Computed values

We ran HSE06 hybrid DFT on antiperovskite K3AuO and found that its calculated band gap is 1.47 eV.